Calculated properties

Formula  Space group  Case  Theory  Near-Fermi-level density of states (DOS, window half-width ≈ 0.4 eV) [states/eV per atom]
La$_{2}$Cu$_{2}$P$_{3}$  P-1  neutral vacant lanthanum site (10-fold site), 28-atom cell  DFT (PBEsol)  0.437